Task: estimate the rVV10 result for MoCrSe6 (Pm) (at 1.5 GPa) (remark: doubtful).
Answer: density of states within about 0.2 eV of the Fermi energy 0.309 states/eV per atom

Task: estimate the DFT-PBE result for hexagonal CaCdGeSe3 (P-6, no. 174).
Answer: frequency of the lowest Γ-point optical mode (negative values denote imaginary frequencies) -165.7 cm⁻¹

Task: estimate the DFT-PBE result for a two-dimensional structure of molybdenum ditelluride.
Answer: ionization energy 4.83 eV

Q: What does rev-vdW-DF2 give for SrGeCl4 (P4/nmm)?
A: The hole effective mass (harmonic mean over directions) is 1.415 m0.

Q: What does DFT-PBE give for delafossite ScAgO2 (R-3m)?
A: The mean atomic volume is 14.1 Å3/atom.

Task: estimate the DFT-PBEsol result for a sheet of As2Se3 (+2.4% uniaxial strain along a shortest lattice vector).
Answer: ionization energy 5.25 eV

Q: What does DFT-PBE give for monoclinic GeSi2N4 (Pm, no. 6) (at 20 GPa)?
A: The mean atomic volume is 10.4 Å3/atom.

Q: What does DFT (LDA) give for BaSrHfTiO6 (Pmm2)?
A: The frequency of the lowest Γ-point optical mode (negative values denote imaginary frequencies) is 70.94 cm⁻¹, the mean clamped-ion dielectric constant is 5.175 and the directionally averaged long-wavelength refractive index is 2.275.

Task: estimate the DFT-PBE result for rhombohedral Y2LuScO6 (R3, no. 146) (R3 order with 54% unlike pairs).
Answer: E − E(R3 order, 100% unlike pairs) 4.961 meV per atom

Q: What does PET-OMat-S (machine-learned potential) give for orthorhombic WCu (Cmme, no. 67)?
A: The formation energy from the elements is 0.23 eV atom⁻¹.

Q: What does DFT-PBEsol give for tetragonal Pb2HfRuO6 (I4/m, no. 87)?
A: The mean atomic volume is 12.9 Å3/atom.

Task: estimate the DFT-PBE result for orthorhombic KLaPt2Sb2 (Pmm2, no. 25) (-0.5% biaxial strain in the (001) plane).
Answer: maximum distance from K to its first-shell neighbors 3.488 angstrom and strain along the (001) plane normal 0.465 %

Task: estimate the vdW-DF-C09 result for a sheet of P.
Answer: electron affinity χ 4.28 eV

Task: estimate the DFT-PBE result for tetragonal RuMoS5 (I4mm, no. 107).
Answer: mean atomic volume 31.2 Å3/atom

Task: estimate the DFT-PBE result for monoclinic Ti2SiO6 (C2, no. 5).
Answer: calculated VBM–CBM gap 3.57 eV

Q: What does PBE+D3(BJ) give for orthorhombic NbMo3S8 (Pmm2, no. 25) (+4.5% uniaxial strain along [001])?
A: The calculated VBM–CBM gap is 0.00 eV.